α-cristobalite SiO2(101) with single silanols (one OH per surface Si) at 4.9 per nm², reaction O-Zr(C5H5)(NMe2)2* + O3 → O-Zr(C5H5)(NMe2)(NMeCH2-OOOH)* (oxidant's insertion; following O-H* + ZrCp(NMe2)3 → O-Zr(C5H5)(NMe2)2* + HNMe2; the grafted Zr is bonded to one O of the surface), slab model with a 1.63 nm² lateral cell | transition-state theory on rev-vdW-DF2//r2SCAN+rVV10 (remark: not checked against measurements; a lower path may exist; one determinant describes ozone poorly) | log rate (base 10, s⁻¹ per free site) with the gas at 1 Torr as the initial state, at 400 °C: 4.7
dimerized Si(100)-(2×1) with one terminal Si-Cl bond per dimer atom, etch step Cl2(g) → Cl (on a further Si) + Cl (on a further Si), with the surface's Si-Si parted (the first reaction of Cl2 near the C-Si back bond of (*Si)2CCl2; once the site has reacted with 1 Cl2; C in place of the reacting Si atom), simulation box with 1.18 nm² in-plane area | transition-state theory on HSE06-D3(BJ)//r2SCAN+rVV10 (remark: r2SCAN+rVV10 missed its lab check on barriers; another bond may react more easily; includes the strain of a crowded layer) | log10 of the rate of passage through the TS in s⁻¹ per free site from the gas-phase reactant at 1 Torr and 25 °C: -8.4 | log10 of the rate of passage through the TS in s⁻¹ per free site from the gas-phase reactant at 1 Torr and 250 °C: -3.8 | log10 of the rate of passage through the TS in s⁻¹ per free site from the gas-phase reactant at 1 Torr and 600 °C: -1.2 | log10 of the rate constant in s⁻¹ for passage from the adsorbed state through the TS at 25 °C: -2.7 | log10 of the rate constant in s⁻¹ for passage from the adsorbed state through the TS at 250 °C: 3.3 | log10 of the rate constant in s⁻¹ for passage from the adsorbed state through the TS at 600 °C: 6.5